A surface Zr atom (bonded to 6 O, and to N of the adsorbate; 1.6 Å below the adsorbate-free surface's top heavy atom) beside intact adsorbed NF3 on hydroxylated monoclinic ZrO2(-111), with 4.5 bridging OH per nm² (coverage 0.75 per nm²) was studied in r2SCAN ΔSCF on r2SCAN+rVV10 geometries (remark: its lab check passed, but had no case like this; at best metastable, as a reacted form is lower; less sure for a transition metal in a compound), where its core-level Zr 3d5/2 binding-energy shift (relative to the substrate's own line) equals -0.23 eV, its initial-state part of the Zr 3d5/2 shift (relative to the substrate's own line) equals -0.35 eV and its final-state (screening) part of the Zr 3d5/2 shift (relative to the substrate's own line) equals 0.12 eV.